Calculated properties

[r²SCAN+D3(BJ)] InGaSSe2 in No. 9, ε_biax = -1.5% in the (010) plane: static dielectric constant = 11.0
[LDA] SrCa2O3 in No. 164: static dielectric constant = 16.4